- orthorhombic BaF<sub>2</sub> in Pnma: r2SCAN hole conductivity effective mass (directional harmonic mean) 2.377 m_e
- AlB2-type MgB<sub>2</sub>: PBEsol density of electronic states g(E) within roughly 0.2 eV on either side of the Fermi level 0.232 states/eV per atom, ⟨v<sub>F</sub>⟩ 8.448 10⁵ m/s